Simulation summary

Crystal; Symmetry; Case; Functional; Remark; Result; expt.
TaIrSi; Pnma; (110) surface, 9.7 Å film; PBEsol; -; density of states N(E) averaged over approximately E_F ± 0.2 eV 0.610 states/eV per atom; -
CaTaNO2; I4/mcm; neutral Ca-on-Ta antisite, 40-atom cell; r²SCAN; -; "mean outward relaxation of the nearest neighbours around the defect 0.160 Å; maximum host-atom displacement 0.182 Å"; -
TaSi2; P3212; Cu substituting for Ta, 1 in 9; HSE06; -; density of states N(E) averaged over approximately E_F ± 0.4 eV 0.228 states/eV per atom; -
CdHg2Te3; Pm; Ga substituting for Hg (site 3 of 4), 1 in 8; optB88-vdW; doubtful: it includes the strain energy of another functional's geometry; ΔE_sub -0.1 eV; -
Ge4 O1 Se7; P1; -; GW (G0W0 from r²SCAN); -; calculated energy gap 2.6 eV; -
Ag7 Al3; P-1; -; HSE06; -; density of states N(E) averaged over approximately E_F ± 0.4 eV 0.226 states/eV per atom; -
Al3 Ir1 Pd2 Y3(10-10) surface; P-62m; d_slab = 6.0 Å; HSE06; -; work function Φ 2.9 eV; -
F1 O4 Rb1 S1; P-1; N atom occupying an O lattice site (site 4 of 4), substituted fraction x = 1/16; optPBE-vdW; doubtful: it includes the strain energy of another functional's geometry; ΔE_sub 2.2 eV; -
Co1 Ni3 Rh12; P4/mmm; Ir atom occupying a Rh lattice site (site 1 of 5), doped with 8.33% iridium; LDA (VWN); doubtful; net spin magnetic moment per cell 6.986 μ_B; -
Au4 Hf1 Sc1(110) surface; P4/mmm; d_slab = 5.0 Å; r²SCAN+D3(BJ); -; surface energy 1.5 J/m2; -
Au8 Nb1; I4/mmm; -; r²SCAN; -; "density 17.44 g cm⁻³; average distance from each atom to its closest neighbor 2.858 Å; length of lattice vector a 8.989 Å; cell parameter along the c axis 3.931 Å; average bond length from Au to its 12 closest atoms 2.931 Å"; -
Al1 Sb1; -; Li atom occupying an Al lattice site, substituted fraction x = 1/27; r²SCAN; doubtful; ΔE_sub 1.1 eV; -
As1 Na1 Te2 Zr2; R-3m; -; rev-vdW-DF2; -; density of states N(E) averaged over approximately E_F ± 0.4 eV 0.315 states/eV per atom; -
Ca3 Zn4; Immm; -; HSE06; -; V/N 25 Å3/atom; -
Mo7 Ta1 W1; Imm2; -; r²SCAN; -; calculated energy gap 0.0 eV; -
InGa3As4; I-42m; Si substituting for Ga (site 2 of 2), 1 in 12; HSE06; -; "calculated largest E_g near the Fermi energy 0.851 eV; calculated E_gap (HOMO-LUMO) 0.000 eV"; In0.25Ga0.75As (alloy, F-43m): band gap 1.18 eV (film, strained on GaAs, optical measurement)
Ba6Pd2Zn; -; (11-20) film, about 8 Å thick (on the ordered crystal's own axes), with Sr for the outermost Ba; PBEsol; -; "average distance from each atom to its closest neighbor 2.992 Å; thickness between the outermost atoms 5.837 Å; distance from a substituted site to the nearest host atom in the film 2.912 Å"; -
Bi12 Cl1 S20 Sn3; P31m; -; r²SCAN+rVV10; -; "length of lattice vector a 7.036 Å; cell parameter along the c axis 21.88 Å"; -
Al1 Ba1 O6 Ti2; Cm; neutral Ti vacancy (5-fold site), 30-atom supercell; HSE06; -; "calculated largest E_g near the Fermi energy 1.977 eV; calculated E_gap (HOMO-LUMO) 1.102 eV; net spin magnetic moment per cell 1 μ_B; largest local spin magnetic moment μ_spin 0.435 μ_B"; -
Ir3 O8 Ru1; Immm; neutral O vacancy (site 1 of 3), 24-atom supercell; PBEsol; -; density of states N(E) averaged over approximately E_F ± 0.4 eV 0.488 states/eV per atom; -
Al1 Ir1 Li1 Nb1(110) surface; F-43m; d_slab = 6.5 Å; HISS; -; calculated energy gap 0.0 eV; -
Au4Cu4Ge; I4/mmm; -; PBEsol; -; density of states N(E) averaged over approximately E_F ± 0.2 eV 0.311 states/eV per atom; -
Mg2 O6 Ti1 Zr1; P21/c; -; HSE06; -; formation energy -3.1 eV atom⁻¹; -
Ca6RhPt; P-31c; neutral Pt vacancy, 32-atom cell; PBEsol; -; density of states N(E) averaged over approximately E_F ± 0.4 eV 0.603 states/eV per atom; -